First-principles data

At the detailed balance with unit sticking on rev-vdW-DF2 level, SiF3CH3 on CsCl-structured RuSi(110), mixed Ru/Si termination (remark: this method missed its lab check on binding energies) shows a log10 of the desorption rate constant in s⁻¹ (200 °C) of 13.0, a log10 of the desorption rate constant in s⁻¹ (300 °C) of 13.3 and a log10 of the desorption rate constant in s⁻¹ (400 °C) of 13.5.
According to detailed balance with unit sticking on RPBE//rev-vdW-DF2, TiCl4 adsorbed on N/Ti-terminated TiN(100) (remark: the same calculation in rev-vdW-DF2 missed its lab check on binding energies) has a log10 of the desorption rate constant in s⁻¹ (200 °C) of -3.1, a log10 of the desorption rate constant in s⁻¹ (300 °C) of 0.5 and a log10 of the desorption rate constant in s⁻¹ (400 °C) of 3.1.
At the detailed balance with unit sticking on rev-vdW-DF2 level, Al(acac)(CH3)2 adsorbed on Al/Rh-terminated RhAl(110) (acac: acetylacetonate) (remark: this method missed its lab check on binding energies) shows a log10 of the desorption rate constant in s⁻¹ (200 °C) of 5.0, a log10 of the desorption rate constant in s⁻¹ (300 °C) of 7.9 and a log10 of the desorption rate constant in s⁻¹ (400 °C) of 9.8.
According to detailed balance with unit sticking on rev-vdW-DF2, H2(ads) on Ru(0001) (remark: this method missed its lab check on binding energies) has a log10 of the desorption rate constant in s⁻¹ (200 °C) of 9.1, a log10 of the desorption rate constant in s⁻¹ (300 °C) of 9.9 and a log10 of the desorption rate constant in s⁻¹ (400 °C) of 10.5.
At the detailed balance with unit sticking on r²SCAN+rVV10//rev-vdW-DF2 level, C2H2(ads) on Mo(110) (remark: the same calculation in rev-vdW-DF2 missed its lab check on binding energies) shows a log10 of the desorption rate constant in s⁻¹ (200 °C) of -30.1, a log10 of the desorption rate constant in s⁻¹ (300 °C) of -21.9 and a log10 of the desorption rate constant in s⁻¹ (400 °C) of -16.1.
At the detailed balance with unit sticking on r²SCAN+rVV10//rev-vdW-DF2 level, Al(CH3CH(CH2)CH3)2Cp adsorbed on Al-terminated RuAl(100) (remark: the same calculation in rev-vdW-DF2 missed its lab check on binding energies) shows a log10 of the desorption rate constant in s⁻¹ (200 °C) of 1.3, a log10 of the desorption rate constant in s⁻¹ (300 °C) of 4.7 and a log10 of the desorption rate constant in s⁻¹ (400 °C) of 7.0.
At the detailed balance with unit sticking on optB88-vdW//rev-vdW-DF2 level, Al(N(CH3)2)Br2 adsorbed on Al-terminated Al3Ti(110) (remark: the same calculation in rev-vdW-DF2 missed its lab check on binding energies) shows a log10 of the desorption rate constant in s⁻¹ (200 °C) of -8.2, a log10 of the desorption rate constant in s⁻¹ (300 °C) of -3.6 and a log10 of the desorption rate constant in s⁻¹ (400 °C) of -0.4.
According to detailed balance with unit sticking on rev-vdW-DF2, cyclo-CH(CH2CH3)CH2CH2CH2CH2 adsorbed on the Al/Co-terminated CoAl(110) surface (remark: this method missed its lab check on binding energies) has a log10 of the desorption rate constant in s⁻¹ (200 °C) of 9.5, a log10 of the desorption rate constant in s⁻¹ (300 °C) of 10.8 and a log10 of the desorption rate constant in s⁻¹ (400 °C) of 11.7.
According to detailed balance with unit sticking on optB88-vdW//rev-vdW-DF2, Al(CH3CH(CH2)CH3)2(acac) adsorbed on Al-terminated θ-CuAl2(001) (acac: acetylacetonate) (remark: the same calculation in rev-vdW-DF2 missed its lab check on binding energies) has a log10 of the desorption rate constant in s⁻¹ (200 °C) of -3.1, a log10 of the desorption rate constant in s⁻¹ (300 °C) of 1.1 and a log10 of the desorption rate constant in s⁻¹ (400 °C) of 4.1.
According to detailed balance with unit sticking on optB88-vdW//rev-vdW-DF2, CH3C(CH3)NH adsorbed on Rh(111) (remark: the same calculation in rev-vdW-DF2 missed its lab check on binding energies) has a log10 of the desorption rate constant in s⁻¹ (200 °C) of 2.0, a log10 of the desorption rate constant in s⁻¹ (300 °C) of 4.9 and a log10 of the desorption rate constant in s⁻¹ (400 °C) of 6.9.
According to detailed balance with unit sticking on rev-vdW-DF2, MoO2Cl2 adsorbed on Si-terminated Mo5Si3(110) (remark: this method missed its lab check on binding energies) has a log10 of the desorption rate constant in s⁻¹ (200 °C) of -8.5, a log10 of the desorption rate constant in s⁻¹ (300 °C) of -3.7 and a log10 of the desorption rate constant in s⁻¹ (400 °C) of -0.4.
At the detailed balance with unit sticking on r²SCAN+rVV10//rev-vdW-DF2 level, H2 adsorbed on the Al/Sc-terminated Al3Sc(111) surface (remark: the same calculation in rev-vdW-DF2 missed its lab check on binding energies) shows a log10 of the desorption rate constant in s⁻¹ (200 °C) of 11.5, a log10 of the desorption rate constant in s⁻¹ (300 °C) of 11.9 and a log10 of the desorption rate constant in s⁻¹ (400 °C) of 12.2.
According to detailed balance with unit sticking on r²SCAN+rVV10//rev-vdW-DF2, cyclo-CHCHCHCHCHCHCHCH adsorbed on Cu(111) (remark: the same calculation in rev-vdW-DF2 missed its lab check on binding energies) has a log10 of the desorption rate constant in s⁻¹ (200 °C) of -8.9, a log10 of the desorption rate constant in s⁻¹ (300 °C) of -4.3 and a log10 of the desorption rate constant in s⁻¹ (400 °C) of -1.1.
At the detailed balance with unit sticking on optB88-vdW//rev-vdW-DF2 level, SiCl3I adsorbed on Si-terminated NiSi2(111) (remark: the same calculation in rev-vdW-DF2 missed its lab check on binding energies) shows a log10 of the desorption rate constant in s⁻¹ (200 °C) of 10.8, a log10 of the desorption rate constant in s⁻¹ (300 °C) of 11.7 and a log10 of the desorption rate constant in s⁻¹ (400 °C) of 12.4.
According to detailed balance with unit sticking on r²SCAN+rVV10//rev-vdW-DF2, an adsorbed F atom on the Si-terminated IrSi(011) surface (axes b < a < c) (remark: the same calculation in rev-vdW-DF2 missed its lab check on binding energies) has a log10 of the desorption rate constant in s⁻¹ (200 °C) of -43.3, a log10 of the desorption rate constant in s⁻¹ (300 °C) of -33.2 and a log10 of the desorption rate constant in s⁻¹ (400 °C) of -26.1.
At the detailed balance with unit sticking on rev-vdW-DF2 level, CH3CHCH2(ads) on Ir(111) (remark: this method missed its lab check on binding energies) shows a log10 of the desorption rate constant in s⁻¹ (200 °C) of 3.8, a log10 of the desorption rate constant in s⁻¹ (300 °C) of 6.1 and a log10 of the desorption rate constant in s⁻¹ (400 °C) of 7.8.
At the detailed balance with unit sticking on optB88-vdW//rev-vdW-DF2 level, cyclo[C(CH2CH3)CH2CH2CH2CH] adsorbed on Co(0001) (remark: the same calculation in rev-vdW-DF2 missed its lab check on binding energies) shows a log10 of the desorption rate constant in s⁻¹ (200 °C) of 6.7, a log10 of the desorption rate constant in s⁻¹ (300 °C) of 8.7 and a log10 of the desorption rate constant in s⁻¹ (400 °C) of 10.1.
According to detailed balance with unit sticking on r²SCAN+rVV10//rev-vdW-DF2, HCl adsorbed on the Al/Ni-terminated NiAl(110) surface (remark: the same calculation in rev-vdW-DF2 missed its lab check on binding energies) has a log10 of the desorption rate constant in s⁻¹ (200 °C) of 11.6, a log10 of the desorption rate constant in s⁻¹ (300 °C) of 11.9 and a log10 of the desorption rate constant in s⁻¹ (400 °C) of 12.1.
According to detailed balance with unit sticking on rev-vdW-DF2, C2H2 on Ni-terminated delta-Ni2Si(100) (axes b < a < c) (remark: this method missed its lab check on binding energies) has a log10 of the desorption rate constant in s⁻¹ (200 °C) of -4.4, a log10 of the desorption rate constant in s⁻¹ (300 °C) of -0.6 and a log10 of the desorption rate constant in s⁻¹ (400 °C) of 2.0.
According to detailed balance with unit sticking on RPBE//rev-vdW-DF2, SiH2F2 on the Si/Ti-terminated C54 TiSi2(131) surface (a < b < c setting) (remark: the same calculation in rev-vdW-DF2 missed its lab check on binding energies; some starts fell apart, so it may be short-lived) has a log10 of the desorption rate constant in s⁻¹ (200 °C) of 11.2, a log10 of the desorption rate constant in s⁻¹ (300 °C) of 12.2 and a log10 of the desorption rate constant in s⁻¹ (400 °C) of 12.8.
According to detailed balance with unit sticking on rev-vdW-DF2, adsorbed SiFI3 on silicon-terminated MoSi2(10-11) (hexagonal polymorph) (remark: this method missed its lab check on binding energies) has a log10 of the desorption rate constant in s⁻¹ (200 °C) of 10.7, a log10 of the desorption rate constant in s⁻¹ (300 °C) of 11.7 and a log10 of the desorption rate constant in s⁻¹ (400 °C) of 12.5.
According to detailed balance with unit sticking on optB88-vdW//rev-vdW-DF2, HMe-amd adsorbed on Si-terminated CoSi2(111) (HMe-amd: N,N'-dimethylacetamidine) (remark: the same calculation in rev-vdW-DF2 missed its lab check on binding energies) has a log10 of the desorption rate constant in s⁻¹ (200 °C) of 2.2, a log10 of the desorption rate constant in s⁻¹ (300 °C) of 4.9 and a log10 of the desorption rate constant in s⁻¹ (400 °C) of 6.8.
At the detailed balance with unit sticking on r²SCAN+rVV10//rev-vdW-DF2 level, Si2Cl6/TaSi2(10-12) (Si-terminated) (remark: the same calculation in rev-vdW-DF2 missed its lab check on binding energies) shows a log10 of the desorption rate constant in s⁻¹ (200 °C) of 11.9, a log10 of the desorption rate constant in s⁻¹ (300 °C) of 12.7 and a log10 of the desorption rate constant in s⁻¹ (400 °C) of 13.3.
According to detailed balance with unit sticking on RPBE//rev-vdW-DF2, Al(CH3CH(CH2)CH3)I2(ads) on Al3Ta(110) with outermost Al layer (remark: the same calculation in rev-vdW-DF2 missed its lab check on binding energies) has a log10 of the desorption rate constant in s⁻¹ (200 °C) of 8.8, a log10 of the desorption rate constant in s⁻¹ (300 °C) of 10.4 and a log10 of the desorption rate constant in s⁻¹ (400 °C) of 11.6.